DFT results

| formula | space group | system | method | calculated E_gap [eV] | lab value |
|---|---|---|---|---|---|
| tin selenide (SnSe) | F-43m | - | LDA | 0.00 | SnSe (orthorhombic distorted rock salt): band gap = 0.9 eV (300 K, indirect) |
| IrPbTe4 | P2/m | - | r²SCAN+rVV10 | 0.00 | - |
| CaAuBi | P6_3mc | +3% biaxial strain in the (0001) plane, other dimensions held | PBEsol | 0.00 | - |
| Cs2AgIrCl6 | Fm-3m | - | r²SCAN0 | 3.26 | - |